At the r2SCAN+D3(BJ)-ATM level, a (100) slab of RbAgInCl6 (rubidium silver indium chloride) (C2) (6.9 Å thin film) shows a mean density of states in a window of roughly ±0.2 eV centred on EF of 0.615 states/eV per atom.
At the vdW-DF3-opt2 level, a (110) surface slab of Rh-Pt-Al compound RhPt2Al3 (roughly 8 Å in thickness, outermost Al sites occupied by Cu) shows a mean density of states in a window of roughly ±0.2 eV centred on EF of 0.456 states/eV per atom.
At the DFT-PBEsol level, TiIn3 (I4/mmm) shows a mean density of states in a window of roughly ±0.4 eV centred on EF of 0.531 states/eV per atom.
According to WC, Mo2Co3NiSi6 (Pm) has a mean density of states in a window of roughly ±0.4 eV centred on EF of 0.451 states/eV per atom.
According to DFT (LDA), a neutral Ag-on-Ba antisite in BaAgO2 (barium silver oxide) (P4/mmm) (32 atoms per supercell, pure elements as reference) (remark: doubtful: it includes the strain energy of another functional's geometry) has a defect formation enthalpy ΔHf of 7.81 eV.
According to MS-PBEl, a (10-10) slab of Y3Ag3Si2Ge (P-62m) (18.1 Å thin film) (remark: doubtful: it includes the strain energy of another functional's geometry) has a surface energy γ of 1.47 J m-2.
According to DFT-HSE06, α-Li2O has a calculated Eg of 6.66 eV. As measured, it has a band gap of 8.0 eV (single crystal).
At the DFT-r2SCAN level, Ga6Ge5 (gallium germanide) (R-3c) shows a cell length a of 11.50 Å and a unit-cell edge length c of 11.58 Å.
According to DFT (LDA), the Sr-Ca-Zn compound Sr3CaZn2 (P4mm) has a mean density of states in a window of roughly ±0.2 eV centred on EF of 0.836 states/eV per atom.
At the DFT-PBEsol level, Si substituting for Ge in Hf4GeC2Bi (P-6m2) (1 in 4) shows a mean density of states in a window of roughly ±0.4 eV centred on EF of 0.400 states/eV per atom.
According to DFT-r2SCAN, IrSbTe (P213) has a hole effective mass (harmonic mean over directions) of 0.286 m_e.
At the HSE06+D3(BJ) level, Cl substituting for O (next to 2 Bi) in BaBi4O6Br2 (I4/mmm) (1 out of 12) (remark: doubtful) shows a mean density of states in a window of roughly ±0.4 eV centred on EF of 0.070 states/eV per atom.